1. NbTaTi2Si4 [Pmmm]: PBEsol density of states N(E) averaged over approximately EF ± 0.2 eV 0.463 states/eV per atom
2. trigonal Ba3SnI8 [P3m1]: rev-vdW-DF2 density 4.447 g/cm^3, average distance from each atom to its closest neighbor 3.386 Å, unit-cell edge length a 4.946 Å, c 27.26 Å, average Ba-site bond length (6 nearest neighbors) 3.422 Å